Computed values

compound	space group	system	functional	result
ilmenite-type MnSnO3	-	temperature: 300	Boltzmann equation in the hybrid HSE06	average fractional linewidth Γ/ω at T = 300 K from the HSE06 phonon BTE 2.10 %; off-diagonal share of the lattice thermal conductivity at 300 K in an HSE06 BTE calculation 4.00 %
GdScSi	I4/mmm	-	Meep, on r2SCAN	wire grid polarizer contrast ratio at 248 nm 28.7 dB; wire grid polarizer transmission (248 nm) 44 %
orthorhombic Bi2TiO5	Cmc2_1	-	r2SCAN+rVV10	static dielectric constant 34.1
orthorhombic Li2SnSeS2	Cmc2_1	(110)-oriented surface	r2SCAN+rVV10	surface energy γ 0.54 J/m²
NbAs2	C2/m	-	r2SCAN meta-GGA	enthalpy of formation -0.61 eV/atom
orthorhombic PaSc2Fe	Pnma	(011)-oriented surface	r2SCAN meta-GGA	surface energy γ 1.46 J/m²
monoclinic CaY2Se2S2	P2/m	-	r2SCAN+rVV10	lattice thermal conductivity κ_a at 300 K from r2SCAN BTE calculations 6.73 W/(m·K); component of the lattice thermal conductivity tensor along b at 300 K (DFT-r2SCAN, BTE) 8.14 W/(m·K); c-axis phonon thermal conductivity κ_ph at T = 300 K (Boltzmann transport equation, r²SCAN meta-GGA) 4.39 W/(m·K); r2SCAN BTE mean free path Λ_50 at 50% thermal conductivity accumulation at 300 K 30.3 nm; isotropic average of the lattice thermal conductivity tensor at 300 K without isotopic disorder (phonon Boltzmann equation, r2SCAN meta-GGA) 6.42 W/(m·K); relative weight of four-phonon processes in the scattering of heat-conducting phonons at 300 K (r2SCAN Boltzmann transport) 6.4 %
orthorhombic La2Au3In5	Cmc2_1	-	r2SCAN meta-GGA	superconducting gap variation over the Fermi surface (r2SCAN) 70 %; clean-limit coherence length (r2SCAN) 385 nm; defect-free London length λ_L with the r2SCAN functional 79 nm; electron–phonon coupling constant times mean square phonon energy in r2SCAN 49 meV²; α²F-weighted log-average phonon energy from r2SCAN 6.9 meV